bare W(110), reaction HfCp(OMe)3 → C8H13HfO3* + H* (by C-H scission; HfCp(OMe)3 = (cyclopentadienyl)trimethoxohafnium) at a full inhibitor layer of acetylacetone (enol) (bound by Hacac → C5H7O2* + ½ H2; 2.7 per nm²), 1.48 nm² cell, gas at 10 Pa | transition-state theory on optB88-vdW//r²SCAN+rVV10 (remark: not checked against measurements; assumes that the H is carried off; with estimated vibrations) | log₁₀ of the net reaction rate per surface site (s⁻¹) at 150 °C, side reactions ignored: -14.9 | log₁₀ of the net reaction rate per surface site (s⁻¹) at 250 °C, side reactions ignored: -13.5 | log₁₀ of the net reaction rate per surface site (s⁻¹) at 350 °C, side reactions ignored: -12.5
amorphous SiO2 surface with an OH density of 4.1 nm⁻², reaction O-H* + MoCp2H2 → O-MoH(C5H5)2* + H2 (MoCp2H2 = bis(cyclopentadienyl)dihydridomolybdenum) at a full inhibitor layer of bis(dimethylamino)dimethylsilane (bound by SiMe2(NMe2)2 + H* → SiC4H12N* + C2H7N; 2.1 per nm²), less one molecule per cell,, cell footprint 1.45 nm², gas pressure set to 10 Pa | transition-state theory on r²SCAN+rVV10 (remark: not checked against measurements; a spectator ligand has slipped on or left its metal; includes a rearrangement of the surface; one patch of a glass that a learned potential made; the reference layer relaxed to a lower form; the slab has a lower form; with estimated vibrations) | log₁₀ of the net reaction rate per surface site (s⁻¹) at 150 °C, side reactions ignored: -23.5 | log₁₀ of the net reaction rate per surface site (s⁻¹) at 250 °C, side reactions ignored: -19.1 | log₁₀ of the net reaction rate per surface site (s⁻¹) at 350 °C, side reactions ignored: -16.1
a-Si3N4 surface bearing 4.3 NH2 groups and 4.3 NH groups per nm², reaction N-H* + Ru(PhEt)(Et-chd) → N-Ru(Et-chd)(PhEt·H)* (Ru(PhEt)(Et-chd) = (1-ethyl-1,4-cyclohexadiene)(ethylbenzene)ruthenium) at a full inhibitor layer of acetic acid (bound by AcOH + NH2* → C2H3O2* + NH3; 4.3 per nm²), cell footprint 1.16 nm², gas pressure set to 10 Pa | transition-state theory on HSE06-D3(BJ)//r²SCAN+rVV10 (remark: not checked against measurements; crowded by its periodic images; its edge-sharing tetrahedra may be unusually reactive; one patch of a glass that a learned potential made; the product can fall back, so it assumes a further step that takes 1 s; the slab has a lower form; with estimated vibrations) | log₁₀ of the net reaction rate per surface site (s⁻¹) at 150 °C, side reactions ignored: -41.2 | log₁₀ of the net reaction rate per surface site (s⁻¹) at 250 °C, side reactions ignored: -36.3 | log₁₀ of the net reaction rate per surface site (s⁻¹) at 350 °C, side reactions ignored: -33.0
pristine Mo(110), reaction [C5H4N]* + Mo(NtBu)2(NMe2)2 → NMe2* + [C5H4N]Mo(NtBu)2(NMe2)* (Mo(NtBu)2(NMe2)2 = bis(tert-butylimido)bis(dimethylamido)molybdenum) at a full inhibitor layer of pyridine (bound by pyridine → C5H4N* + ½ H2; 4.6 per nm²), cell footprint 1.54 nm², gas pressure set to 10 Pa | transition-state theory on r²SCAN+rVV10 (remark: not checked against measurements; from a constrained structure, not a true saddle; the final products' energy is unknown; with estimated vibrations) | log₁₀ of the net reaction rate per surface site (s⁻¹) at 150 °C, side reactions ignored: -57.2 | log₁₀ of the net reaction rate per surface site (s⁻¹) at 250 °C, side reactions ignored: -47.5 | log₁₀ of the net reaction rate per surface site (s⁻¹) at 350 °C, side reactions ignored: -40.9
amorphous Al2O3 surface with an OH density of 7.2 nm⁻², reaction O-H* + MoOCl4 → O-MoOCl3* + HCl at a full inhibitor layer of acetic acid (bound by AcOH + OH* → C2H3O2* + H2O; 5.4 per nm²), cell footprint 1.11 nm², gas pressure set to 10 Pa | transition-state theory on optB88-vdW//r²SCAN+rVV10 (remark: not checked against measurements; one patch of a glass that a learned potential made; the reference layer relaxed to a lower form; the slab has a lower form; with estimated vibrations) | log₁₀ of the net reaction rate per surface site (s⁻¹) at 250 °C, side reactions ignored: -18.8 | log₁₀ of the net reaction rate per surface site (s⁻¹) at 400 °C, side reactions ignored: -14.7 | log₁₀ of the net reaction rate per surface site (s⁻¹) at 550 °C, side reactions ignored: -12.1
pristine Ru(0001), reaction [C6H6N]* + Ru(C6H6)(chd) → [C6H6N]Ru(C6H6)* + chd (Ru(C6H6)(chd) = (benzene)(1,3-cyclohexadiene)ruthenium) at a full inhibitor layer of aniline (bound by aniline → C6H6N* + ½ H2; 1.9 per nm²), cell footprint 1.57 nm², gas pressure set to 10 Pa | transition-state theory on optB88-vdW//r²SCAN+rVV10 (remark: not checked against measurements; a spectator ligand has slipped on or left its metal; from a constrained structure, not a true saddle; the true top may be higher; with estimated vibrations) | log₁₀ of the net reaction rate per surface site (s⁻¹) at 150 °C, side reactions ignored: -5.1 | log₁₀ of the net reaction rate per surface site (s⁻¹) at 250 °C, side reactions ignored: -4.4 | log₁₀ of the net reaction rate per surface site (s⁻¹) at 350 °C, side reactions ignored: -3.8
clean TiN(100), reaction Ru(dmbd)(CO)3 → Ru(dmbd)(CO)2* + CO* (Ru(dmbd)(CO)3 = tricarbonyl(2,3-dimethylbutadiene)ruthenium) at a full inhibitor layer of pyridine (bound by pyridine → C5H4N* + ½ H2; 4.5 per nm²), less one molecule per cell,, cell footprint 1.78 nm², gas pressure set to 10 Pa | transition-state theory on rev-vdW-DF2//r²SCAN+rVV10 (remark: not checked against measurements; its electronic state is in doubt; the product can fall back, so it assumes a further step that takes 1 s; with estimated vibrations) | log₁₀ of the net reaction rate per surface site (s⁻¹) at 150 °C, side reactions ignored: -20.6 | log₁₀ of the net reaction rate per surface site (s⁻¹) at 250 °C, side reactions ignored: -19.8 | log₁₀ of the net reaction rate per surface site (s⁻¹) at 350 °C, side reactions ignored: -19.2
pristine Cu(111), reaction Hf(NMe2)4 → C8H23HfN4* + H* (by C-H scission; Hf(NMe2)4 = tetrakis(dimethylamido)hafnium) at a full inhibitor layer of 1-hexyne (bound by BuCCH → C6H9* + ½ H2; 6.1 per nm²), cell footprint 1.48 nm², gas pressure set to 10 Pa | transition-state theory on optB88-vdW//r²SCAN+rVV10 (remark: not checked against measurements; a surface atom is drawn up, over an unknown barrier; from a constrained structure, not a true saddle; the final products' energy is unknown; with estimated vibrations) | log₁₀ of the net reaction rate per surface site (s⁻¹) at 150 °C, side reactions ignored: -54.1 | log₁₀ of the net reaction rate per surface site (s⁻¹) at 250 °C, side reactions ignored: -44.8 | log₁₀ of the net reaction rate per surface site (s⁻¹) at 350 °C, side reactions ignored: -38.5
amorphous HfO2 surface with an OH density of 6.7 nm⁻², reaction O-H* + HfI4 → O-HfI3* + HI at a full inhibitor layer of butylphosphonic acid (bound by BuPO3H2 + OH* → PC4H10O3* + H2O; 3.3 per nm²), cell footprint 1.19 nm², gas pressure set to 10 Pa | transition-state theory on ωB97M-V//r²SCAN+rVV10 (remark: not checked against measurements; from a constrained structure, not a true saddle; one patch of a glass that a learned potential made; the true top may be higher; with estimated vibrations) | log₁₀ of the net reaction rate per surface site (s⁻¹) at 150 °C, side reactions ignored: -5.5 | log₁₀ of the net reaction rate per surface site (s⁻¹) at 250 °C, side reactions ignored: -4.9 | log₁₀ of the net reaction rate per surface site (s⁻¹) at 350 °C, side reactions ignored: -4.4